Calculated properties

DFT-r2SCAN predicts that Hf<sub>2</sub>Co<sub>4</sub>Ga<sub>3</sub>(110) (C2/m) (11.1 Å thick) (remark: doubtful: the cells may be in different spin or electronic states, so their differences needn't come from the stated change) has a total magnetic moment per atom of 0.33 μ_B/atom.